Calculations on monoclinic TiRh$_2$Al$_5$ (Cm, no. 8) with r2SCAN+SOC (remark: doubtful: it includes the strain energy of another functional's geometry) yield a formation energy of -0.57 eV per atom. Calculations on double perovskite Sr$_2$AlNbO$_6$ with HSE yield a mean electron effective mass of 0.87 electron masses. With MACE-MPA-0 (machine-learned potential), we obtain for Tl2CdGeO4 (I-4) a formation energy of -1.28 eV per atom. With HSE, we obtain for C5HfTa2TiV (Pm) (+0.8% biaxial strain in the (001) plane) a volume of 10.8 Å³ per atom.